{"compound": "FePd5Zn4", "space_group": "P4/mmm", "method": "r2SCAN", "450 nm reflectance [%]": 49, "550 nm reflectance [%]": 57, "633 nm reflectance [%]": 65, "650 nm reflectance [%]": 66}